formula & space group & system & functional & remark & result \\
\hline
am-InGaZnO$_{4}$ & - & O atom (neighbours Ga at 1.88 Å (which has 4 O), Ga at 1.91 Å (4 O), Zn at 2.05 Å (4 O), Zn at 2.23 Å (4 O); 2.73 Å from the defect) at an O vacancy holding two H (charge 0; as two H on metals; the missing O was bonded to 2 Ga and 1 Zn; nearest metals Ga at 1.9 Å, Zn at 2.1 Å, Ga at 2.5 Å, Ga at 3.1 Å and Zn at 3.4 Å) & DFT-r2SCAN & such values missed their lab check; a learned potential made the glass & ¹⁷O QCC (C_Q) 4.10 MHz; EFG asymmetry parameter η 0.37 \\
gaseous SbF & - & name: antimony monofluoride & ωB97X-D3(BJ) & - & zero-point vibrational energy (ZPVE) 0.038 eV; vibrational wavenumber in the harmonic approximation 618 cm⁻¹ \\
TiSi$_{2}$ & Cmcm & diffusion of interstitial fluorine, in the slowest direction, along [010] & RPBE + harmonic transition-state theory on rescaled r2SCAN geometries and vibrations & not checked against measurements; most of the impurity would be trapped at vacancies, so a measured diffusivity would be lower & base-10 logarithm of the diffusivity D (m²/s) at 100 °C -14.0; base-10 logarithm of the diffusivity D (m²/s) at 400 °C -10.3; base-10 logarithm of the diffusivity D (m²/s) at 800 °C -8.8; activation energy for diffusion from the Arrhenius slope at 400 °C 0.59 eV; log₁₀ of the diffusivity prefactor in m²/s at 400 °C -5.9 \\
gas-phase dissociative ionization e⁻ + Ir(EtCp)(C2H4) → Ir(EtCp)⁺ + C2H4 + 2 e⁻ & - & - & r2SCAN-D4//ωB97X-D3(BJ) & not checked against measurements & thermochemical threshold E$_{th}$(0 K) 9.43 eV \\
the Σ75 (7-51)[11-2] symmetric tilt grain boundary in CsCl-type RuAl & - & - & RPBE & not checked against measurements; may depend on the cell's size & W$_{sep}$ 3.00 J/m² \\
a 3-atom Au cluster on bare β-Si3N4(0001) & - & lowest flat-lying form & r2SCAN+rVV10 & the surface is metastable, as it has a lower form; the flat form isn't level & smallest Au-Au separation within the cluster 2.67 angstrom; closest contact with a surface N atom 2.11 angstrom; Bader net charge on the supported cluster (positive = electron-deficient) -0.67 e; cluster net spin magnetic moment from Hirshfeld analysis 0.5 Bohr magnetons; E$_{adh}$ (vs. isolated cluster at its as-adsorbed geometry, positive if bound) 6.65 eV \\
Ru(0001) with no preadsorbed species & - & band of the scissor of NH2 bonded to N and Ru (one mode per cell) at the reacting site after the step N2H4 → NHNH2* + H* (N2H4 dissociates at a bond to H), 1.0 nm² cell & DFT-PBEsol & such values missed their lab check in r2SCAN+rVV10; the product may have lower forms & harmonic normal-mode frequency 1520 cm⁻¹ \\
gaseous zinc dichloride (ZnCl2) & - & Zn atom (bonded to 2 Cl), isolated molecule & PBEsol ΔSCF on r2SCAN+rVV10 geometries & its lab check passed, but lacked some of these elements & core-level Zn 2p3/2 binding-energy shift (relative to Zn bonded to 2 C in gaseous ZnMe2) 1.99 eV \\
amorphous SiO$_{2}$ surface bearing 4.1 OH groups per nm² & - & (ethylcyclopentadienyl)(pyrrolyl)ruthenium adsorbed on a full inhibitor layer of bis(dimethylamino)dimethylsilane (bound by SiMe2(NMe2)2 + H* → SiC4H12N* + C2H7N; 2.1 per nm²), less one molecule per cell,, 1.45 nm² cell & ωB97M-V//r2SCAN+rVV10 & not checked against measurements; one patch of a glass that a learned potential made; the reference layer relaxed to a lower form; the slab has a lower form & molecular adsorption energy (negative if bound) -1.09 eV \\
the reactant complex of the gas-phase reaction Al(CH3CH(CH3)O)(CH3)2 + B(OH)(OSiH3)2 → Al(OB(OSiH3)2)(CH3CH(CH3)O)(CH3) + CH4 & - & singlet; second reactant: a molecular model of boron's hydroxyl; surface modeled: silica & ωB97X-D3(BJ) & - & Al–C distance (bond broken in the reaction) 1.95 angstrom; bond order (Mayer) of the Al–C bond broken on going from reactants to products 1.16; H–O distance (bond broken in the reaction) 0.96 angstrom; bond order (Mayer) of the H–O bond broken on going from reactants to products 0.90; aluminum–oxygen distance for the bond that the reaction forms 1.89 angstrom; MBO of the Al–O bond that forms in the reaction 0.62 \\
SiO2 on Si(001) & - & Si atom (bonded to 1 N at 1.83 Å and 3 Si at 2.36 to 2.45 Å; bonded to the added N; 1.9 Å into the Si from the interface) at a Si dangling bond (backed by three Si, a model of the Pb1 centre) with N in place of the Si (charge 0; 1.2 Å into the Si from the interface) in a stack & DFT-HSE06 & one small model of the interface & IAO partial charge on Si in the ground state 0.35 e \\
RuO$_{4}$ on the bare iridium (111) surface & - & coverage 0.98 per nm², reacted: split into RuO3 (on Ir) and O (on Ir), 1 Ru-O bond opened & r2SCAN+rVV10 & this method missed its lab check; other products may be lower & energy change on reactive adsorption of the gas-phase molecule (negative if exothermic) -3.74 eV \\
gaseous BrO2 & - & name: bromine dioxide & B2GP-PLYP-D3(BJ)//ωB97X-D3(BJ) & not checked against measurements & ionisation energy (vertical) 11.03 eV; first adiabatic ionization energy 11.03 eV; VEA 2.05 eV; AEA 2.36 eV; vertical detachment energy (VDE) of the anion 2.44 eV \\
zincblende CdS & F-43m & point defect Si$_\text{Cd}$, with the pure elements as reservoirs & rev-vdW-DF2 with HSE06 band edges & not checked against measurements & energy of defect formation with the Fermi level at the gap centre 0.23 eV; stable charge state q at midgap E$_{F}$ 2 e \\
antipolar Pbca phase of HfO$_{2}$ with 75% Zr substitution on the cation sublattice & - & stress-free, one quasi-random Zr24Hf8O64 cell & r2SCAN+rVV10 & - & volume per cation site 33.45 Å³ \\
dissociation of adsorbed NO into adsorbed N and O on Al-terminated Al$_{3}$Ti(110) & - & - & r2SCAN+rVV10//rev-vdW-DF2 & not checked against measurements & energy of reaction with all species adsorbed separately -3.72 eV \\
cubic Sc$_{2}$O$_{3}$ & Ia-3 & point defect Si$_\text{Sc}$, on the 24d site with 6 O neighbours at a mean 2.12 Å & DFT-HSE06 & - & shortest Si–O bond length, q = +1 1.69 angstrom; magnitude of the Si displacement from its lattice site for defect charge +1 0.28 angstrom; shortest Si–O bond length, q = -1 1.67 angstrom; magnitude of the Si displacement from its lattice site for defect charge -1 1.28 angstrom \\
an adlayer of CH3 on Si-terminated TiSi(210) (axes b < c < a) & - & 0.97 nm² cell & rev-vdW-DF2 & - & work function Φ at 6.2 nm⁻² 3.99 eV; mean Bader charge per adsorbate at 6.2 per nm² -0.62 e; work function Φ at 7.2 nm⁻² 3.81 eV; mean Bader charge per adsorbate at 7.2 per nm² -0.61 e; work function Φ at 8.2 nm⁻² 3.59 eV; mean Bader charge per adsorbate at 8.2 per nm² -0.60 e \\
a C dangling bond (backed by three Si) near the interface of SiO2 on the polar faces of 4H-SiC (model 3) & - & 0.7 Å into the 4H-SiC from interface 2, the C face, (000-1), of 4H-SiC against SiO2, total charge 0, reaction: C• + H2 → C-H + H & DFT-r2SCAN & one path at one site in one model; only H's modes are counted; the same calculation in HSE06 missed its lab check & zero-point vibrational energy (ZPVE) correction to the forward barrier height, with H -0.109 eV; ΔZPE of the forward barrier for D -0.077 eV; change in reverse barrier height due to zero-point energy, H case -0.079 eV; change in reverse barrier height due to zero-point energy, D case -0.056 eV; zero-point energy contribution to ΔE of reaction, with hydrogen -0.030 eV; ΔZPE of reaction for D -0.021 eV \\
isolated neutral V–Ni atom pair & - & lowest electronic state found, head-on collision, by centre-of-mass energy & scalar-relativistic ωB97M-V & not checked against measurements & internuclear separation at closest approach for E = 1 eV 1.643 angstrom; internuclear separation at closest approach for E = 3 eV 1.518 angstrom; internuclear separation at closest approach for E = 10 eV 1.325 angstrom; internuclear separation at closest approach for E = 30 eV 1.132 angstrom; internuclear separation at closest approach for E = 100 eV 0.909 angstrom; internuclear separation at closest approach for E = 300 eV 0.703 angstrom \\
bare Cu(111) as against amorphous SiO$_{2}$ with 4.1 × 10¹⁴ OH/cm² & - & initial uptake of bis(tert-butylimido)bis(dimethylamido)molybdenum with no inhibitor, precursor at 10 Pa & transition-state theory on r2SCAN+rVV10 (no better than guessing on published processes) & this method missed its lab check on sticking probabilities; first steps on ideal surfaces, not a film's selectivity; one patch of a glass that a learned potential made; the slab has a lower form; this approach missed its lab check on selectivity; uptake on SiO2 may be too high & log10(R_Cu(111)/R_SiO$_{2}$) for uptake at 150 °C 0.0; log10(R_Cu(111)/R_SiO$_{2}$) for uptake at 250 °C 0.0 \\
V_O near the a-SiO$_{2}$/a-InGaZnO$_{4}$ interface & - & 0.8 Å into the amorphous InGaZnO4 from interface 1, total charge 0, reaction: among the atoms of the O vacancy + H2, a step that breaks Ga-H, In-O, In-O, In-Si and O-H and forms Ga-H, In-O, In-O and Si-H & r2SCAN+rVV10 + transition-state theory with a kT/h prefactor & one path at one site in one model; a more direct path may be much lower; not checked against measurements & decadic logarithm of the forward rate constant in 1/s, corrected for zero-point energy, at 125 °C -2.8; decadic logarithm of the forward rate constant in 1/s, corrected for zero-point energy, at 400 °C 3.8; common logarithm of the zero-point-corrected back-reaction rate in s⁻¹ at 125 °C -6.9; common logarithm of the zero-point-corrected back-reaction rate in s⁻¹ at 400 °C 1.4 \\
AlB2-type TiB2 & P6/mmm & - & optB88-vdW//rev-vdW-DF2 & not checked against measurements & heat of formation at 298 K from harmonic phonons -1.058 eV/atom \\
interstitial H near the interface of SiO2 on the polar faces of GaN & - & 3.6 Å into the amorphous SiO2 from interface 2, the N face, (000-1), of GaN against SiO2, bonded to 1 O at charge +1, bonded to 1 Ga at charge -1 & DFT-HSE06 & one site in one model & total spin magnetization in charge state +1 0.00 Bohr magnetons; length of the shortest bond formed by the H atom, with O, charge state +1 0.981 angstrom; IAO partial charge on H (charge state +1) 0.41 e \\
the third intermediate in the aqueous oxidation of the Ge-Si bond of Ge(SiH3)(OH)2-SiH3 (a cluster model of SiGe) by HO2⁻ & - & 3 further explicit waters, etchant at 1 mol/L, multistep oxidation; at this point: with the bond broken and nothing in its place & B3LYP-D4/C-PCM & - & Ge(central)–Si(leaving) bond length 5.023 angstrom \\
bare Ru(0001) as against amorphous HfO$_{2}$ with 6.7 × 10¹⁴ OH/cm² & - & initial uptake of bis(cyclopentadienyl)dimethylhafnium with no inhibitor, precursor at 10 Pa & transition-state theory on rev-vdW-DF2//r2SCAN+rVV10 (no better than guessing on published processes) & this method missed its lab check on sticking probabilities; first steps on ideal surfaces, not a film's selectivity; one patch of a glass that a learned potential made; this approach missed its lab check on selectivity; uptake on Ru(0001) may be too high & log10(R_Ru(0001)/R_HfO$_{2}$) for uptake at 150 °C 3.8; log10(R_Ru(0001)/R_HfO$_{2}$) for uptake at 250 °C 4.3; log10(R_Ru(0001)/R_HfO$_{2}$) for uptake at 350 °C 4.7 \\
clean (10-10)-oriented AlN surface & - & C atom (bonded to H, 2 C and Ru; one of 5 alike) of intact adsorbed RuCp2, coverage 1.08 per nm² & r2SCAN ΔSCF on r2SCAN+rVV10 geometries & not checked against measurements; partly dissociated, with a bond stretched by over 18% & core-level C 1s binding-energy shift (relative to C bonded to H, 2 C and Ru in gaseous RuCp2) 0.68 eV; initial-state part of the C 1s shift (relative to C bonded to H, 2 C and Ru in gaseous RuCp2) 1.91 eV; final-state (screening) part of the C 1s shift (relative to C bonded to H, 2 C and Ru in gaseous RuCp2) -1.23 eV \\
antipolar orthorhombic (Pbca) Hf0.5Zr0.5O2 with Ge on 6.25% of the cation sites & - & clamped to the polar phase's (111) plane at +1% biaxial strain, in its own lowest orientation, one quasi-random Hf15Zr15Ge2O64 cell & DFT-PBEsol & not checked against measurements & calculated bandgap energy (counting any defect levels) 3.27 eV \\
C at the coincidence interface of Cu(111) with bcc Ta(110) & - & one solute atom per 0.78 nm², matched at 14:10 surface cells, rotated by 10.2°, Ta strained by 3.1% and -2.7% & RPBE & the same calculation in r2SCAN missed its lab check; an idealized interface, with no sites tried inside the Ta; the conductor would break within itself first & effect of solute on work of separation, per solute atom, Rice-Wang (positive = cohesion-enhancing, negative = embrittling), Cu-side fracture surface carrying the solute 3.12 eV \\
H–Si(100)(2×1) with one Si–H bond per dimer atom & - & N atom (in C6H19AlN3; bonded to H, 2 C and Al) of reacted Al(NMe2)3 (turned into C6H19AlN3 (with H from the slab, on Si)), coverage 0.85 per nm² & r2SCAN+rVV10 & other products may be lower & d(N–H) 1.02 angstrom; d(N–C) 1.48 angstrom; d(N–Al) 2.02 angstrom; height relative to the topmost heavy atom of the surface before adsorption 3.0 angstrom \\
c-BN & - & point defect F$_\text{N}$ & r2SCAN with HSE06 band edges & a further charge may be stable & highest stable charge state 2 e; lowest thermodynamically stable charge state 0.00 e \\
gaseous MgMeCl & - & name: chloro(methyl)magnesium & ωB97M-V//ωB97X-D3(BJ) & - & Mg 3s contribution to the orbital occupied by the extra electron at the optimized anion geometry 52 %; C 2p contribution to the orbital occupied by the extra electron at the optimized anion geometry 8 %; C 2s contribution to the orbital occupied by the extra electron at the optimized anion geometry 4 %; portion of the geometry-optimised anion's extra-electron orbital falling outside the shells occupied in the free atoms 31 %; rms radius of the anion orbital holding the extra electron after geometry relaxation 2.7 angstrom \\